1. tetragonal RhPtAg in P4/nmm, tetragonal, Ni<sub>Pt</sub> center, x_Ni = 25%: HSEsol density of states within about 0.4 eV of the Fermi level 0.605 states/eV per atom
2. IrAl3 in P42/mnm: DFT (LDA) density of states within about 0.4 eV of the Fermi level 0.161 states/eV per atom
3. rhombohedral CaC<sub>6</sub>: DFT-r2SCAN density of states within about 0.4 eV of the Fermi level 0.186 states/eV per atom
4. hexagonal Mg<sub>3</sub>PdAl<sub>3</sub>Ge<sub>2</sub> in P-62m, hexagonal, As<sub>Ge</sub> center, x_As = 16.7%: HLE17 density of states within about 0.4 eV of the Fermi level 0.215 states/eV per atom
5. YNi3AlB in P6/mmm, neutral Ni-on-B antisite, 36-atom cell: DFT-PBEsol density of states within about 0.4 eV of the Fermi level 0.577 states/eV per atom
6. orthorhombic Nb<sub>4</sub>Mo<sub>2</sub>Si<sub>3</sub>Ge in Amm2, orthorhombic: SCAN density of states within about 0.4 eV of the Fermi level 0.573 states/eV per atom
7. hexagonal WMo<sub>4</sub>N<sub>5</sub> in P-6m2, hexagonal, C<sub>N</sub> center (site 3 of 3), 1-in-20 replacement: PBEsol+U density of states within about 0.4 eV of the Fermi level 0.544 states/eV per atom
8. monoclinic Pd<sub>5</sub>Au<sub>2</sub>Te in C2/m, monoclinic: r2SCAN+SOC density of states within about 0.4 eV of the Fermi level 0.592 states/eV per atom
9. tetragonal Rh<sub>3</sub>NiGa<sub>2</sub> in P4/mmm, tetragonal, Sn<sub>Ga</sub> center, 1-in-8 replacement: DFT-PBEsol density of states within about 0.4 eV of the Fermi level 0.838 states/eV per atom, spin polarisation near the Fermi level -34.56 %, net spin moment of the cell 5.111 μB, largest spin moment on one atom 0.760 μB
10. hexagonal CaMg<sub>6</sub>In<sub>4</sub> in P-6m2, hexagonal, neutral V<sub>Mg</sub> center (11-fold site), supercell size: 33 atoms: r2SCAN+SOC density of states within about 0.4 eV of the Fermi level 0.347 states/eV per atom
11. Pd2Au3In in Fddd, Ga substituting for In, 16.7% Ga: DFT-PBEsol density of states within about 0.4 eV of the Fermi level 0.342 states/eV per atom
12. orthorhombic YScGe<sub>2</sub> in Pmc2<sub>1</sub>, orthorhombic, neutral Sc<sub>Y</sub> center, supercell size: 32 atoms: DFT-PBEsol density of states within about 0.4 eV of the Fermi level 0.507 states/eV per atom
13. CoAuCuSn3 in P-3m1, Pd substituting for Cu, 1 in 6: DFT (LDA) density of states within about 0.4 eV of the Fermi level 0.530 states/eV per atom
14. In4AlN2As3 in Cm: DFT-r2SCAN density of states within about 0.4 eV of the Fermi level 0.104 states/eV per atom
15. Cr5MnSi2 in P-4m2, neutral Si-on-Cr antisite (site 2 of 2), 32-atom cell: SG4 density of states within about 0.4 eV of the Fermi level 0.794 states/eV per atom
16. tetragonal Co<sub>3</sub>NiSi<sub>8</sub> in P4/mmm, tetragonal, As<sub>Si</sub> center (next to 2 Co and 2 Ni), 1-in-32 replacement: r2SCAN+SOC density of states within about 0.4 eV of the Fermi level 0.248 states/eV per atom
17. TiV5Sb2 in P-4m2, Si substituting for Sb, 1 in 8: DFT-r2SCAN density of states within about 0.4 eV of the Fermi level 1.024 states/eV per atom
18. orthorhombic Sc<sub>4</sub>BiSe<sub>3</sub> in Pmmm, orthorhombic: r2SCAN+SOC density of states within about 0.4 eV of the Fermi level 0.584 states/eV per atom
19. Ta3Mo in I4/mmm, neutral Ta vacancy (site 2 of 3), 32-atom cell: TM density of states within about 0.4 eV of the Fermi level 1.102 states/eV per atom
20. tetragonal Ti<sub>3</sub>MoNi<sub>2</sub> in P4/mmm, tetragonal, neutral Ti<sub>Ni</sub> center, supercell size: 24 atoms: DFT-PBEsol density of states within about 0.4 eV of the Fermi level 1.115 states/eV per atom
21. W3Si5C8 in Pm, Ge substituting for C (site 7 of 8), 1 in 16: BEEF-vdW density of states within about 0.4 eV of the Fermi level 0.335 states/eV per atom
22. rhombohedral Ti<sub>5</sub>In<sub>2</sub>N<sub>3</sub> in R-3m, rhombohedral, Tl<sub>In</sub> center, 1-in-8 replacement: DFT-PBEsol density of states within about 0.4 eV of the Fermi level 0.524 states/eV per atom
23. trigonal AgCu<sub>4</sub>Al<sub>3</sub> in P3m1, trigonal: optB88-vdW density of states within about 0.4 eV of the Fermi level 0.297 states/eV per atom
24. Ti2Si3Nb2C7 in Cm, Ta substituting for Nb (site 2 of 2), 1 in 6: r2SCAN+SOC density of states within about 0.4 eV of the Fermi level 0.268 states/eV per atom
25. hexagonal Hf<sub>4</sub>SeS in P-6m2, hexagonal, Zr<sub>Hf</sub> center (3-fold site), 1-in-16 replacement: r2SCAN+SOC density of states within about 0.4 eV of the Fermi level 0.453 states/eV per atom
26. Ta<sub>2</sub>CS<sub>2</sub>, Nb<sub>Ta</sub> center in a sheet, 1-in-14 replacement: DFT (LDA) density of states within about 0.4 eV of the Fermi level 0.277 states/eV per atom
27. cubic CaYIr<sub>4</sub> in F-43m, cubic, neutral Ir<sub>Y</sub> center, supercell size: 24 atoms: OFR2 density of states within about 0.4 eV of the Fermi level 0.855 states/eV per atom
28. CaPd4Au8 in C2/m, neutral Au interstitial, 26-atom cell: r2SCAN+SOC density of states within about 0.4 eV of the Fermi level 0.363 states/eV per atom
29. tetragonal La<sub>2</sub>BiO<sub>2</sub> in I4/mmm, tetragonal, B<sub>O</sub> center, x_B = 25%: r2SCAN+SOC density of states within about 0.4 eV of the Fermi level 0.300 states/eV per atom
30. Zr5Al3N in P63/mcm, S substituting for N, 1 in 4: DFT-PBEsol density of states within about 0.4 eV of the Fermi level 0.716 states/eV per atom
31. Co4Pt5Zn in P4/mmm, Fe substituting for Pt (site 1 of 3), 20% Fe: LDA (VWN) density of states within about 0.4 eV of the Fermi level 1.031 states/eV per atom, spin polarisation near the Fermi level -48.32 %, net spin moment of the cell 10.89 μB, largest spin moment on one atom 2.636 μB
32. cubic Ir<sub>7</sub>Pt in Fm-3m, cubic, neutral V<sub>Ir</sub> center (next to 10 Ir and 2 Pt), supercell size: 32 atoms: MS-B86bl density of states within about 0.4 eV of the Fermi level 1.048 states/eV per atom